| Crystal | Space group | Functional | Spin polarisation of the current, negative for the minority spin [%] | Lowest plasma frequency of any direction [eV] | Highest plasma frequency of any direction [eV] | Resistivity times mean free path [10⁻¹⁶ Ω m²] | Resistivity times mean free path, along the best axis [10⁻¹⁶ Ω m²] | Resistivity times mean free path, along the worst axis [10⁻¹⁶ Ω m²] |
|---|---|---|---|---|---|---|---|---|
| Ti₂FeCo₅ | No. 123 | r²SCAN | 57 | 2.66 | 4.36 | 12.7 | 10.2 | 24.1 |
| TaNi | R-3m | r²SCAN | 19 | 1.52 | 1.99 | 24.4 | 21.7 | 32.6 |
| WMnIr₂ | No. 123 | r²SCAN | 0.00 | 2.55 | 5.67 | 11.9 | 9.0 | 33.7 |
| CsCl-type FeCo | - | r²SCAN | 81 | 7.20 | 7.20 | 9.6 | 9.6 | 9.6 |